Calculated properties

Within binary-encounter-Bethe (BEB) theory on Hartree-Fock orbitals with an ωB97M-V threshold, gaseous VCl3(NiPr2) (name: trichloro(diisopropylamido)vanadium) (remark: not checked against measurements; its ionization threshold is unsure) is found to have a total electron-impact ionization cross section at 70 eV of 28.4 Å², a total electron-impact ionization cross section at 100 eV of 27.9 Å², a total electron-impact ionization cross section at 200 eV of 22.3 Å², a total electron-impact ionization cross section at 500 eV of 13.2 Å² and a total electron-impact ionization cross section at 1000 eV of 8.00 Å². Within binary-encounter-Bethe (BEB) theory on G0W0 levels//ωB97X-D3(BJ), gaseous RuCl2Br (name: bromodichlororuthenium) (remark: not checked against measurements) is found to have a total electron-impact ionization cross section at 70 eV of 16.3 Å², a total electron-impact ionization cross section at 100 eV of 15.7 Å², a total electron-impact ionization cross section at 200 eV of 12.2 Å², a total electron-impact ionization cross section at 500 eV of 7.09 Å² and a total electron-impact ionization cross section at 1000 eV of 4.28 Å². Within binary-encounter-Bethe (BEB) theory on G0W0 levels//ωB97X-D3(BJ), gaseous Ru(chd)(CO)3 (name: tricarbonyl(1,3-cyclohexadiene)ruthenium) (remark: not checked against measurements) is found to have a total electron-impact ionization cross section at 70 eV of 30.4 Å², a total electron-impact ionization cross section at 100 eV of 30.0 Å², a total electron-impact ionization cross section at 200 eV of 24.4 Å², a total electron-impact ionization cross section at 500 eV of 14.6 Å² and a total electron-impact ionization cross section at 1000 eV of 8.95 Å². gaseous GaMe3(CO) (name: carbonyltrimethylgallium) was studied in binary-encounter-Bethe (BEB) theory on G0W0 levels//ωB97X-D3(BJ) (remark: not checked against measurements), where its total electron-impact ionization cross section at 70 eV equals 16.0 Å², its total electron-impact ionization cross section at 100 eV equals 15.7 Å², its total electron-impact ionization cross section at 200 eV equals 12.7 Å², its total electron-impact ionization cross section at 500 eV equals 7.75 Å² and its total electron-impact ionization cross section at 1000 eV equals 4.82 Å². Within binary-encounter-Bethe (BEB) theory on G0W0 levels//ωB97X-D3(BJ), gaseous ZnEt(SH) (name: ethyl(sulfanyl)zinc) (remark: not checked against measurements) is found to have a total electron-impact ionization cross section at 70 eV of 13.4 Å², a total electron-impact ionization cross section at 100 eV of 13.0 Å², a total electron-impact ionization cross section at 200 eV of 10.5 Å², a total electron-impact ionization cross section at 500 eV of 6.41 Å² and a total electron-impact ionization cross section at 1000 eV of 4.01 Å². gaseous ZnEt(NHtBu) (name: (tert-butylamido)(ethyl)zinc) was studied in binary-encounter-Bethe (BEB) theory on G0W0 levels//ωB97X-D3(BJ) (remark: not checked against measurements), where its total electron-impact ionization cross section at 70 eV equals 23.2 Å², its total electron-impact ionization cross section at 100 eV equals 22.9 Å², its total electron-impact ionization cross section at 200 eV equals 18.7 Å², its total electron-impact ionization cross section at 500 eV equals 11.4 Å² and its total electron-impact ionization cross section at 1000 eV equals 7.05 Å². Within binary-encounter-Bethe (BEB) theory on Hartree-Fock orbitals with an ωB97M-V threshold, gaseous TiPh(OMe)3 (name: trimethoxo(phenyl)titanium) (remark: not checked against measurements) is found to have a total electron-impact ionization cross section at 70 eV of 28.3 Å², a total electron-impact ionization cross section at 100 eV of 28.0 Å², a total electron-impact ionization cross section at 200 eV of 22.8 Å², a total electron-impact ionization cross section at 500 eV of 13.7 Å² and a total electron-impact ionization cross section at 1000 eV of 8.38 Å². gaseous P4 (name: tetraphosphorus) was studied in binary-encounter-Bethe (BEB) theory on G0W0 levels//ωB97X-D3(BJ) (remark: not checked against measurements), where its total electron-impact ionization cross section at 70 eV equals 15.1 Å², its total electron-impact ionization cross section at 100 eV equals 13.7 Å², its total electron-impact ionization cross section at 200 eV equals 9.87 Å², its total electron-impact ionization cross section at 500 eV equals 5.37 Å² and its total electron-impact ionization cross section at 1000 eV equals 3.15 Å².